First-principles data

| crystal | symmetry | case | theory | remark | result |
|---|---|---|---|---|---|
| gas-phase reaction Al(C2H5)Cl2 → AlHCl2 + C2H4 | - | - | transition-state theory on PBE0-D3(BJ) with Lindemann falloff | the same calculation in ωB97M-V missed its lab check on main-group rates | log10 of the first-order rate constant in s⁻¹ at 300 °C under 100 Pa of N2 -1.3 |
| the aqueous cleavage of the In-P bond of In(OH)2(H2O)-PH2 (a cluster model of InP) by HF | - | 3 further explicit waters, etchant at 1 mol/L, an alternative to the lowest path found, a path on which the metal first binds the new group | r²SCAN-D4/SMD//B3LYP-D4 | this method missed its lab check; the metal has fewer neighbors than in many solids, so may react far more easily than its film; the metal may hold too few waters; ωB97M-V's barriers on metals are below measured ones | overall free-energy barrier ΔG‡ (25 °C, largest climb from the reactants or any earlier minimum) 79.6 kJ/mol |
| benzotriazole adsorbed on amorphous SiO2 with 4.1 OH per nm² | - | adsorbed without dissociation, 0.69/nm² | rev-vdW-DF2//r²SCAN+rVV10 | the same calculation in r2SCAN+rVV10 missed its lab check; one small patch, and a learned potential made the glass; the surface is metastable, as it has a lower form | E_ads (negative for stable adsorption) -1.39 eV |
| amorphous Si3N4 with 4.3 NH2 and 4.3 NH per 100 Å² of surface | - | MoO2Cl2 adsorbed on a full inhibitor layer of 2,2,6,6-tetramethyl-3,5-heptanedione (enol) (bound by Hthd + NH2* → C11H19O2* + NH3; 1.7 per nm²), in-plane cell area 1.16 nm², pressure of the gas 10 Pa | transition-state theory on rev-vdW-DF2//r²SCAN+rVV10 | not checked against measurements; one patch of a glass that a learned potential made; the slab has a lower form; with estimated vibrations | log10 of the fractional coverage of physisorbed or chemisorbed intact molecules in equilibrium with the gas at 400 °C, not counting reactions -10.7 |
| loss of one H atom from adsorbed CH2C(C)C(CH)CH2 to the Ru(10-15) surface, leaving CH2C(C)C(C)CH2* and H* | - | - | r²SCAN+rVV10//rev-vdW-DF2 | the same calculation in rev-vdW-DF2 missed its lab check | activation barrier relative to the adsorbed reactant 0.40 eV |
| gaseous Ti(NEtMe)4 | - | name: tetrakis(ethylmethylamido)titanium | ωB97M-V//ωB97X-D3(BJ) | - | cation relaxation energy (E_relaxed − E_neutral geometry) -0.69 eV |
| NiAl | Pm-3m | step edge parallel to [1-11] between (110) terraces, unreconstructed, monatomic step, from vicinal (3 2 -1), terrace width 5.8 Å | RPBE on rescaled PBEsol geometries | the same calculation in r2SCAN+rVV10 missed its lab check | step formation energy E_step per unit cell along the step 617 meV; step line energy 122.2 meV/Å |
| GeSi3 | P-4m2 | substitutional Ta on the Si site, at the 2g position of the ordered alloy, a site surrounded by 2 Si and 2 Ge atoms at 2.38 Å on average | r2SCAN | may be far off, from a poor partition | tantalum Bader net charge at a total defect charge of +1 1.02 e; tantalum Bader net charge at a total defect charge of 0 1.02 e; tantalum Bader net charge at a total defect charge of -1 0.95 e |
| bond breaking in a free RhO molecule to give neutral Rh and O atoms | - | - | ωB97M-V//ωB97X-D3(BJ) | not checked against measurements; a ground state's spin is unsure; an atom's spin-orbit lowering may be too small | bond dissociation energy D_0 4.05 eV |
| 2H-WSe2 | P6_3/mmc | substitutional N on the Se site neighboring substitutional Ta on the W site, 2H polytype, at the measured lattice, charge -1, Cs symmetry, local vibrational mode: the 2nd highest of 4 | HSE06 | - | harm. freq. 595 cm⁻¹ |
| AlN (wurtzite), Mg content 16.7% and V content 8.33% of cation sites | - | relaxed lattice parameters and positions (zero stress), one Al36Mg8V4N48 SQS, no configurational averaging | LDA | - | static dielectric constant perpendicular to c at fixed strain 9.68; clamped static relative permittivity along the c axis 11.61 |
| the gas-phase dissociation InCl2(NiPr2) → InCl2 + NiPr2 | - | - | ωB97M-V//ωB97X-D3(BJ) | not checked against measurements | bond dissociation energy D_0 2.45 eV |
| TiSi2 | Cmcm | V_TiV_Si | PBEsol | not checked against measurements | pair binding energy for Si vacancy and Ti vacancy (positive = bound) -0.20 eV |
| Mo_W in WSi2(112) (tetragonal, Si-terminated, site depth 5.1 Å) | - | - | RPBE on rescaled rev-vdW-DF2 geometries | the same calculation in rev-vdW-DF2 missed its lab check on pure metals | Mo_W defect formation energy with chemical potentials from solid Mo and solid W -0.48 eV |
| the gas-phase reaction InF3(NHMe2) → InF3 + HNMe2 | - | - | ωB97M-V//PBE0-D3(BJ) | this method missed its lab check | bond dissociation enthalpy, ΔH_298 158.8 kJ/mol; G(products) − G(reactants) at 298 K and 1 bar 114 kJ/mol; G(products) − G(reactants) at 500 K and 1 bar 81 kJ/mol; G(products) − G(reactants) at 700 K and 1 bar 49 kJ/mol |
| Ta | Im-3m | step along [001] on the (110) surface, unreconstructed, one layer high, from the vicinal (320) surface with terraces 11.6 Å wide | LDA on rescaled PBEsol geometries | such dipoles came out smaller than the few measured ones | step dipole moment per repeat unit (positive when it reduces the work function) 0.422 D |
| reaction cyclo[CCHCHCHCHCH]* → CHCHCHCHCHC* on Al-terminated γ-TiAl(110) | - | - | RPBE//rev-vdW-DF2 | - | activation barrier relative to the adsorbed reactant 1.39 eV |
| aqueous-phase silicon–nitrogen bond hydrolysis assisted by H3PO4 in silicon nitride modeled as the SiF3-NH2 cluster | - | 3 additional explicit water molecules, 1 M etchant, associative mechanism | B3LYP-D4/C-PCM | this method missed its lab check; ωB97M-V's Si-N barriers are far below those from measured etch rates | Gibbs energy change at 25 °C on going from the structure at the foot of the ωB97M-V barrier to the one at its top 66.1 kJ/mol |
| In-Ga-Zn oxide (amorphous, 1:1:4 metal atomic ratio) | - | In atom (bonded to 4 O; to 5 O without the defect; 1.60 Å from the defect) at an O vacancy (charge +2; the missing O was bonded to 1 In and 3 Zn; nearest metals In at 1.6 Å, Zn at 2.5 Å, Zn at 2.5 Å, Zn at 2.7 Å and Ga at 3.0 Å) | HSE06 on r²SCAN geometries | such values missed their lab check, which had only other elements; a learned potential made the glass | C_Q (e²qQ/h) of ¹¹⁵In 256 MHz |
| gaseous RuH(PF3)3 | - | name: hydridotris(trifluorophosphine)ruthenium | B2GP-PLYP-D3(BJ)//ωB97X-D3(BJ) | not checked against measurements | ionisation energy (vertical) 8.31 eV; ionization energy (adiabatic) 7.27 eV; vertical electron affinity 2.41 eV; adiabatic electron affinity EA_ad 3.20 eV; vertical detachment energy of the anion 4.10 eV |
| Lu-doped ZnO (P63mc, 6.25% of Zn sites substituted, 2.6×10²¹ cm⁻³) | - | neutral dopants arranged periodically, fixed undoped r2SCAN cell, without spin-orbit interaction | LAK on r²SCAN geometries | the same calculation in HSE06 missed its lab check | Fermi level position with respect to the valence band edge (EF − Ev) 3.172 eV; optical band gap widening 1.936 eV; optical effective mass of electrons m*_opt 0.579 m_0; ωp (unscreened) 2.51 eV |
| amorphous In-Zn oxide (In:Zn = 1:3) | - | Zn atom (bonded to 4 O at 1.91 to 2.01 Å), defect-free, quenched sample 3 | LAK on r²SCAN geometries | such values missed their lab check; a learned potential made the glass | C_Q(⁶⁷Zn) 22.1 MHz |
| the gas-phase reaction LaH3 → LaH2 + H | - | - | PBE0-D3(BJ) | not checked against measurements | bond dissociation enthalpy, ΔH_298 278.9 kJ/mol; entropy change of the reaction at 298 K and 1 bar 110 J/(mol K) |
| loss of one F atom from adsorbed SiF3CH3 to the surface, forming SiF2CH3* and F*, on Si-terminated CoSi2(111) | - | - | rev-vdW-DF2 | this method missed its lab check | activation barrier relative to the adsorbed reactant 1.12 eV; energy of the activated complex relative to the reactant in the gas phase 0.85 eV |